aluminium (Fm-3m), (111) cleavage through a layer of substitutional Be on Al sites, 1 Be per 4 primitive in-plane unit cells (planar density 3.63 × 10¹⁴ cm⁻²), electrically neutral cell, fracture plane between layers initially 2.30 Å apart by RPBE on rescaled r2SCAN geometries (remark: not checked against measurements) => relaxed W_sep (total for the two surfaces) 1.616 J m-2
Co (P63/mmc), cleavage through a sheet of Te on Co sites in the (0001) plane, 4.78 Te per nm² or 1 per 4 primitive cells of the plane, neutral cell, cut between atomic planes 1.98 Å apart by r2SCAN on rescaled PBEsol geometries (remark: not checked against measurements) => relaxed W_sep (total for the two surfaces) 1.887 J m-2